DFT results

* trigonal RbHgBiBr₆ (P312): PBEsol mean electronic relative permittivity 3.841, long-wavelength refractive index (mean over directions) 1.960, birefringence (extraordinary less ordinary index) -0.256
* rhombohedral CaCdSe₂ (R3̄m): EV93 mean electronic relative permittivity 6.732, long-wavelength refractive index (mean over directions) 2.595